DFT results

compound, case, theory, remark, "Ea,des of the gaseous product at 250 °C (Arrhenius) [eV]", log10 of the rate coefficient for desorption of the gaseous product in s⁻¹ at 250 °C
amorphous SiO2 with 4.1 OH/nm², "reaction O-H* + Hf(MeCp)2Me2 → O-Hf(MeCp)2Me* + CH4 (Hf(MeCp)2Me2 = dimethylbis(methylcyclopentadienyl)hafnium), 1.45 nm² supercell, gas pressure 10 Pa", transition-state theory on rev-vdW-DF2//r2SCAN+rVV10, not checked against measurements; one patch of a glass that a learned potential made; the slab has a lower form, 0.04, 12.6
amorphous Si3N4 with surface densities of 4.3 NH2 and 4.3 NH per nm², "reaction N-H* + SiMe3(NMe2) → N-SiMe3* + HNMe2 (SiMe3(NMe2) = (dimethylamino)trimethylsilane), 1.16 nm² supercell, gas pressure 10 Pa", transition-state theory on HSE06-D3(BJ)//r2SCAN+rVV10, not checked against measurements; its edge-sharing tetrahedra may be unusually reactive; one patch of a glass that a learned potential made; the slab has a lower form, 0.42, 12.0